compound & case & theory & shortest C-Hf bond length between adsorbate and surface [Å] & largest change in d(Si–C) from the free to the adsorbed molecule [Å] \\
\hline
SiMe4 adsorbed on hydroxylated monoclinic HfO2(-111), with 2.3 terminal OH, 2.3 bridging OH and 2.3 H2O per nm² & coverage 0.76 per nm², intact & r²SCAN+rVV10 & 3.07 & 0.011 \\